Computed values

## AuSbSe (space group Pm, monoclinic)
r²SCAN results
interband imaginary permittivity ε″ at 3 eV: 15
interband imaginary permittivity ε″ at 5 eV: 6.3

## Au3Bi2Sb (space group Cmcm)
r2SCAN+rVV10 results
interband imaginary permittivity ε″ at 0.5 eV: 104
interband imaginary permittivity ε″ at 0.75 eV: 41
interband imaginary permittivity ε″ at 1 eV: 27
interband imaginary permittivity ε″ at 1.25 eV: 19
interband imaginary permittivity ε″ at 1.5 eV: 14
interband imaginary permittivity ε″ at 2 eV: 14

## AlAg₂BaS₄ (space group I222, orthorhombic)
r²SCAN results
interband imaginary permittivity ε″ at 0.5 eV: 14
interband imaginary permittivity ε″ at 0.75 eV: 8.3
interband imaginary permittivity ε″ at 1 eV: 4.4
interband imaginary permittivity ε″ at 1.25 eV: 2.5
interband imaginary permittivity ε″ at 1.5 eV: 2.5
interband imaginary permittivity ε″ at 2 eV: 1.9

## Ba2PtAu3Ga4 (space group P-4m2)
r²SCAN results
interband imaginary permittivity ε″ at 3 eV: 6.1
interband imaginary permittivity ε″ at 5 eV: 6.2

## Pd₄ScLa (space group Cmcm, orthorhombic)
r²SCAN results
interband imaginary permittivity ε″ at 0.5 eV: 60
interband imaginary permittivity ε″ at 0.75 eV: 36
interband imaginary permittivity ε″ at 1 eV: 26
interband imaginary permittivity ε″ at 1.25 eV: 25
interband imaginary permittivity ε″ at 1.5 eV: 19
interband imaginary permittivity ε″ at 2 eV: 23

## Pd₅Sb (space group Cmmm, orthorhombic)
r²SCAN results
interband imaginary permittivity ε″ at 0.5 eV: 87
interband imaginary permittivity ε″ at 0.75 eV: 46
interband imaginary permittivity ε″ at 1 eV: 48
interband imaginary permittivity ε″ at 1.25 eV: 38
interband imaginary permittivity ε″ at 1.5 eV: 28
interband imaginary permittivity ε″ at 2 eV: 20

## SnLa₂SrO (space group P4/mmm, tetragonal)
r2SCAN+rVV10 results
interband imaginary permittivity ε″ at 0.5 eV: 32
interband imaginary permittivity ε″ at 0.75 eV: 27
interband imaginary permittivity ε″ at 1 eV: 16
interband imaginary permittivity ε″ at 1.25 eV: 11
interband imaginary permittivity ε″ at 1.5 eV: 7.6
interband imaginary permittivity ε″ at 2 eV: 11

## YTiCo (space group P4/nmm)
r²SCAN results
interband imaginary permittivity ε″ at 0.5 eV: 46
interband imaginary permittivity ε″ at 0.75 eV: 19
interband imaginary permittivity ε″ at 1 eV: 18
interband imaginary permittivity ε″ at 1.25 eV: 24
interband imaginary permittivity ε″ at 1.5 eV: 26
interband imaginary permittivity ε″ at 2 eV: 17

## Ga₅Cu₅Ca₂ (space group Pmmm, orthorhombic)
r²SCAN results
interband imaginary permittivity ε″ at 0.5 eV: 91
interband imaginary permittivity ε″ at 0.75 eV: 54
interband imaginary permittivity ε″ at 1 eV: 35
interband imaginary permittivity ε″ at 1.25 eV: 25
interband imaginary permittivity ε″ at 1.5 eV: 21
interband imaginary permittivity ε″ at 2 eV: 17

## InHf₃P (space group Cmcm, orthorhombic)
r²SCAN results
interband imaginary permittivity ε″ at 3 eV: 12
interband imaginary permittivity ε″ at 5 eV: 10

## In₂Au₂CuMgY₃ (space group Amm2, orthorhombic)
r²SCAN results
interband imaginary permittivity ε″ at 0.5 eV: 35
interband imaginary permittivity ε″ at 0.75 eV: 30
interband imaginary permittivity ε″ at 1 eV: 37
interband imaginary permittivity ε″ at 1.25 eV: 34
interband imaginary permittivity ε″ at 1.5 eV: 26
interband imaginary permittivity ε″ at 2 eV: 17

## YScGeSe (space group R3m)
r²SCAN results
interband imaginary permittivity ε″ at 0.5 eV: 11
interband imaginary permittivity ε″ at 0.75 eV: 13
interband imaginary permittivity ε″ at 1 eV: 13
interband imaginary permittivity ε″ at 1.25 eV: 15
interband imaginary permittivity ε″ at 1.5 eV: 14
interband imaginary permittivity ε″ at 2 eV: 12

## Bi₃AuPd₄Sr₂ (space group P4̄m2, tetragonal)
r2SCAN+rVV10 results
interband imaginary permittivity ε″ at 0.5 eV: 59
interband imaginary permittivity ε″ at 0.75 eV: 31
interband imaginary permittivity ε″ at 1 eV: 26
interband imaginary permittivity ε″ at 1.25 eV: 16
interband imaginary permittivity ε″ at 1.5 eV: 14
interband imaginary permittivity ε″ at 2 eV: 13

## Pd₂Ca₃P₄ (space group C2/m, monoclinic)
r²SCAN results
interband imaginary permittivity ε″ at 0.5 eV: 12
interband imaginary permittivity ε″ at 0.75 eV: 8.5
interband imaginary permittivity ε″ at 1 eV: 8.3
interband imaginary permittivity ε″ at 1.25 eV: 6.4
interband imaginary permittivity ε″ at 1.5 eV: 8.2
interband imaginary permittivity ε″ at 2 eV: 8.3

## Y₅PTe₅ (space group C2/m, monoclinic)
r2SCAN+rVV10 results
interband imaginary permittivity ε″ at 0.5 eV: 1.9
interband imaginary permittivity ε″ at 0.75 eV: 2.9
interband imaginary permittivity ε″ at 1 eV: 4.5
interband imaginary permittivity ε″ at 1.25 eV: 4.8
interband imaginary permittivity ε″ at 1.5 eV: 2.6
interband imaginary permittivity ε″ at 2 eV: 2.9

## In₂Cu₅Ca (space group Immm, orthorhombic)
r²SCAN results
interband imaginary permittivity ε″ at 0.5 eV: 91
interband imaginary permittivity ε″ at 0.75 eV: 68
interband imaginary permittivity ε″ at 1 eV: 50
interband imaginary permittivity ε″ at 1.25 eV: 26
interband imaginary permittivity ε″ at 1.5 eV: 16
interband imaginary permittivity ε″ at 2 eV: 9.6